Formula; Symmetry; Theory; DOS within ~0.2 eV of EF [states/eV per atom]
Sb4SeTe5; Imm2; AM05; 0.628
InSn2Te3; P-3m1; HSE06; 0.330